First-principles data

- zinc-blende SiGe (F-43m), P on Ge's site next to Sb on Si's site, an ordered alloy, charge +1, spin 1/2, about C3v symmetry, nucleus: Si with 4 Ge at 2.40 Å, 10.25 Å from the atom with the most spin, mean of 3 alike: r2SCAN on HSE06 geometries (remark: the isotropic part lacks core polarization) isotropic ²⁹Si hyperfine parameter A_iso -8.30 MHz, anisotropic ²⁹Si hyperfine constant b (A∥ = a + 2b) -0.76 MHz
- Hf0.5Zr0.5O2:Ca (Pca2₁, 6.25% cation-site substitution, 3.12% of O sites vacant for charge balance), biaxially strained (0%) (111) film, single Hf15Zr15Ca2O62 SQS, coherent polarization reversal by exchange of the polar and nonpolar spacer layers: PBEsol (remark: not checked against measurements) ferroelectric switching energy barrier 53.9 meV per formula unit, ΔE(reversed − initial), same dopant site occupancy 44.1 meV per formula unit, spontaneous polarization Ps (half the switched charge along c) 45.3 μC/cm2